an O vacancy near the interface of Al2O3 on As-terminated In0.5Ga0.5As(001), 3.6 Å into the amorphous Al2O3 from interface 2, the lower As-terminated (001) face of In0.5Ga0.5As against Al2O3, at a site bonded to 3 Al | HSE (remark: one site in one model; one charge is only metastable; the glass itself may hold the carrier; includes a wider rearrangement of the stack; not converged with the cell's size; a lower structure may be missing; this method missed its lab check) | trap energy ET − EV for the +2/0 transition, with respect to the In0.5Ga0.5As valence band: 0.96 eV | (+2/0) charge transition level below the CBM of In0.5Ga0.5As: -0.44 eV | +2/0 CTL referenced to the VBM of amorphous Al2O3: 4.68 eV | depth of the (+2/0) defect level below the conduction band edge of amorphous Al2O3: 0.75 eV
hydroxyl-covered wurtzite-type ZnO(0001) bearing 5.6 bridge-bonded OH groups per square nanometer, surface Zn atom (bonded to 3 O, and to O of the adsorbate; 1.2 Å below the adsorbate-free surface's top heavy atom; one of 2 alike) beside intact adsorbed HCOOH, adsorbed at a surface density of 0.92 × 10¹⁴ per cm² | r²SCAN+rVV10 (remark: the slab has an unscreened polarization field; at best metastable, as a reacted form is lower; a bond of the surface opens) | shortest Zn–O bond length: 1.98 Å | largest bond length d(Zn–O): 2.01 Å | d(Zn–O_ads): 1.98 Å